## MoReS4, sheet
LDA+SOC results
electron work function: 4.79 eV

## MoZrSe₄, 2D sheet, +2% uniaxial strain in its plane, at right angles to a shortest lattice vector, other dimensions held
GGA-PBEsol results
electron work function: 5.69 eV

## SnVSe₄, 2D sheet
GGA-PBEsol results
electron work function: 5.42 eV

## SnVS₂Se₂, 2D sheet
GGA-PBE results
electron work function: 5.66 eV

## AsNbTe4, sheet
r²SCAN results
remark: doubtful
electron work function: 4.60 eV

## carbon, 2D sheet, +2.4% biaxial strain in its plane
PW91 results
electron work function: 4.52 eV

## WVS₂Se₂, 2D sheet, on the lattice of NbWS2Se2
GGA-PBE results
remark: doubtful
electron work function: 5.37 eV

## indium zinc sulfide, 2D sheet, +2.4% biaxial strain in its plane
GGA-PBE results
remark: doubtful
electron work function: 4.55 eV

## Re₃S₅Se, 2D sheet, on the lattice of W3S5Se
GGA-PBE results
remark: doubtful
electron work function: 4.11 eV

## Y₂CNIBr, 2D sheet
GGA-PBE results
remark: doubtful
electron work function: 4.88 eV

## HfPbNP, 2D sheet, -3% biaxial strain in its plane
LDA results
remark: doubtful
electron work function: 5.46 eV

## V3SSe2Te3, sheet, on the lattice of Pt3SSe2Te3
GGA-PBEsol results
remark: doubtful
electron work function: 5.28 eV

## MoReW₂O₈, 2D sheet, +1.5% biaxial strain in its plane
LDA results
electron work function: 5.26 eV

## CuS, sheet, on the lattice of FeS
HSE results
remark: doubtful: this k-mesh is coarse for a metal
electron work function: 6.75 eV

## Nb₂CO₂, 2D sheet, -1% biaxial strain in its plane
r²SCAN results
electron work function: 5.76 eV

## SnTaTe₄, 2D sheet
r²SCAN results
electron work function: 5.04 eV

## nickel monotelluride, 2D sheet, on the lattice of CuTe
GGA-PBEsol results
electron work function: 4.44 eV

## GaSbSe3, sheet, +2% biaxial strain in its plane
GGA-PBE results
electron work function: 4.22 eV

## CrNbS4, sheet, on the lattice of CrNbSe4
GGA-PBE results
electron work function: 5.91 eV

## WTaSe₂S₂, 2D sheet
LDA results
remark: doubtful
electron work function: 5.77 eV

## ordered Zr₀.₅Ti₀.₅Te₂, 2D sheet, +2.4% biaxial strain in its plane
GGA-PBEsol results
electron work function: 4.97 eV

## SnSSe, 2D sheet, on the lattice of WSSe
r²SCAN results
remark: doubtful
electron work function: 5.49 eV

## SnMoS₄, 2D sheet
LDA results
electron work function: 5.81 eV

## NbSe2, sheet, -2.4% biaxial strain in its plane
GGA-PBE results
electron work function: 5.44 eV